## Au1 V1 [#129], on the lattice of TiAu
PBEsol+SOC results
magnetic moment per atom: 0.32 μ_B/atom